Formula, Space group, System, Functional, Remark, Result, experiment
Mo4Se3Te5, Pm, "Ta substituting for Mo (site 3 of 4), 1 in 8", DFT (PBE), -, "near-Fermi-level density of states (DOS, window half-width ≈ 0.4 eV) 0.398 states/eV per atom", -
cristobalite-type BPO4, I-4, "neutral B-on-P antisite, 30-atom cell", r2SCAN meta-GGA, -, total magnetic moment per cell 2 Bohr magnetons; largest local spin magnetic moment μ_spin 0.413 Bohr magnetons, -
rhombohedral CrBr₃, -, "two-dimensional structure, 1L", r2SCAN+rVV10, -, E_vac − E_CBM 4.81 eV, -
Ti4NbRuC3N3, Pm, -, WC, -, "near-Fermi-level density of states (DOS, window half-width ≈ 0.4 eV) 0.308 states/eV per atom", -
Hf₈C₅, "R3̄m, #166", "tungsten incorporated on the hafnium sublattice (3-fold site), 1/16 substitution", DFT (PBE), -, a-axis length 6.531 Å; lattice constant c 15.96 Å; average distance from the dopant site to its 3 nearest neighbors 2.142 Å; volumetric strain based on volume per atom -1.603 %, -
Al₂O₃(112̄0) surface, "R3m, #160", film 4.5 angstroms in thickness, DFT-LDA, doubtful: it includes the strain energy of another functional's geometry, surface formation energy 2.19 J/m², Al2O3 (phase not stated): mean surface energy 0.905 J/m² (face)
Sc4AlGaN6, Cm, -, SevenNet-l3i5 (machine-learned potential), -, ΔE_f -1.45 eV atom⁻¹, -
TiSiO₄, "C2, #5", "fluorine incorporated on the oxygen sublattice (site 4 of 5), 12.5% F-doped", DFT (PBEsol), -, total magnetic moment per cell 1 Bohr magnetons; largest local spin magnetic moment μ_spin 0.462 Bohr magnetons, -